Calculated properties

* PdAuZn4 (C2/m): r2SCAN meta-GGA C46 1.9 GPa